Simulation summary

Task: estimate the DFT-PBEsol result for Ru4Al3Ge (#229).
Answer: mean density of states in a window of roughly ±0.4 eV centred on E_F 0.605 states/eV per atom

Task: estimate the DFT-PBEsol result for the (100) facet of Al3As2Sb (#119) (4.2 Å thick film) (remark: doubtful: it includes the strain energy of another functional's geometry).
Answer: surface energy σ 0.60 J m-2